DFT results

crystal & space group & method & result \\
\hline
monoclinic C13H10Br2N2 & C2/c & r2SCAN+rVV10 & minimum carbon–hydrogen bond distance d_min 1.08 Å; minimum carbon–nitrogen bond distance d_min 1.16 Å; shortest C–C distance 1.35 Å; minimum carbon–bromine bond distance d_min 1.99 Å \\
monoclinic AlCo2Sn3Y2 & Cm & r2SCAN meta-GGA & real permittivity ε′ at 633 nm 6.3; ε″(633 nm) 22 \\
hexagonal AlBi2Ti6 & P-62m & r2SCAN meta-GGA & volume-normalised absorption cross-section of a small spherical particle in water over 400–700 nm 15 μm²/μm³; volume-normalised absorption cross-section of a small spherical particle in water over 700–1350 nm 4.4 μm²/μm³ \\
TiIr2Cu & P4/mmm & r2SCAN meta-GGA & imaginary part of the dielectric constant due to interband transitions at 3 eV 28; imaginary part of the dielectric constant due to interband transitions at 5 eV 8.4 \\